First-principles data

Compound, Case, Method, Remark, Quadrupole coupling eQVzz/h of ⁶⁹Ga [MHz], Net spin on the atom (in its Voronoi cell) [electrons]
wurtzite gallium mononitride, "Zn substitutional on Ga neighboring a Mg substitutional on Ga, charge 0, spin 1, about Cs symmetry, nucleus: Ga with 4 N at 1.91 to 1.96 Å, 3.88 Å from the atom with the most spin, mean of 2 alike", r²SCAN on HSE06 geometries, probably depends on the cell's size, -10.6, 0.000